Within ωB97X-D3(BJ), the oxidative addition Ir(acac)(CO) (g) + GeH<sub>4</sub> (g) → IrH(GeH<sub>3</sub>)(acac)(CO) (g) (acac: acetylacetonate) is found to have a q(Ir) (Hirshfeld, product) of 0.12 e.